Calculated properties

Formula  System  Functional  Remark  Result
reaction Ru(Me-amd)2* + O* → Ru(Me-amd)* + CH3NC(CH3)(O)NCH3* on Ru(0001)  Me-amd: N,N'-dimethylacetamidinate  harmonic transition-state theory on RPBE//rev-vdW-DF2  the saddle is only one stage's, and another may be higher; the barrier may be too low, as DFT didn't follow the whole path; DFT didn't follow the whole path  200 °C forward rate constant per site at unit coverages, log10(k/s⁻¹) -5.3; 300 °C forward rate constant per site at unit coverages, log10(k/s⁻¹) -1.9; 400 °C forward rate constant per site at unit coverages, log10(k/s⁻¹) 0.6; log10 of the backward rate constant in site⁻¹ s⁻¹ at 300 °C and unit coverages 5.2
decomposition of surface-bound H<sub>2</sub> to 2 surface-bound hydrogen atoms on Mo(321) already carrying 7.2 C per nm²  periodic surface cell of 1.11 square nanometres  harmonic transition-state theory on RPBE//rev-vdW-DF2  the surface itself rearranges  base-10 logarithm of the forward reaction rate constant in s⁻¹ at 200 °C 12.8; base-10 logarithm of the forward reaction rate constant in s⁻¹ at 300 °C 12.8; base-10 logarithm of the forward reaction rate constant in s⁻¹ at 400 °C 12.8; log10 of the backward rate constant in site⁻¹ s⁻¹ at 300 °C and unit coverages 6.6; decadic logarithm of the reactive sticking coefficient at 300 °C in the absence of blocking by the layer -0.4
the reaction CH3I* → CH3* + I* on Ir(111)  -  harmonic transition-state theory on rev-vdW-DF2  this method missed its lab check on barriers  base-10 logarithm of the forward reaction rate constant in s⁻¹ at 200 °C 7.9; base-10 logarithm of the forward reaction rate constant in s⁻¹ at 300 °C 8.7; base-10 logarithm of the forward reaction rate constant in s⁻¹ at 400 °C 9.3; log10 of the backward rate constant in site⁻¹ s⁻¹ at 300 °C and unit coverages -3.2; log10 of the fraction of gas-phase collisions with the surface that lead to reaction at 300 °C 0.0
the reaction CH3CH(CH3)OH* → CH3C(CH3)OH* + H* on Rh(111) precovered with 9.9 CO per nm²  1.01 nm² cell  harmonic transition-state theory on rev-vdW-DF2  this method missed its lab check on clean surfaces' barriers; the barrier may be too low, as DFT didn't follow the whole path; may be too fast, as any rise to the separated fragments isn't counted  base-10 logarithm of the forward reaction rate constant in s⁻¹ at 200 °C 7.7; base-10 logarithm of the forward reaction rate constant in s⁻¹ at 300 °C 8.7; base-10 logarithm of the forward reaction rate constant in s⁻¹ at 400 °C 9.3
the reaction AlCl* + H* → Al* + HCl* on Al/Ir-terminated IrAl(110)  -  harmonic transition-state theory on optB88-vdW//rev-vdW-DF2  the same calculation in rev-vdW-DF2 missed its lab check on barriers  200 °C forward rate constant per site at unit coverages, log10(k/s⁻¹) -12.9; 300 °C forward rate constant per site at unit coverages, log10(k/s⁻¹) -8.5; 400 °C forward rate constant per site at unit coverages, log10(k/s⁻¹) -5.3; log10 of the backward rate constant in site⁻¹ s⁻¹ at 300 °C and unit coverages 12.1
surface reaction Al(N(CH<sub>3</sub>)<sub>2</sub>)3Cl(ads) → Al(N(CH<sub>3</sub>)<sub>2</sub>)3(ads) + Cl(ads) on RuAl(100) with Al termination  -  harmonic transition-state theory on rev-vdW-DF2  this method missed its lab check on barriers  base-10 logarithm of the forward reaction rate constant in s⁻¹ at 200 °C 3.7; base-10 logarithm of the forward reaction rate constant in s⁻¹ at 300 °C 5.4; base-10 logarithm of the forward reaction rate constant in s⁻¹ at 400 °C 6.6; log10 of the backward rate constant in site⁻¹ s⁻¹ at 300 °C and unit coverages 4.6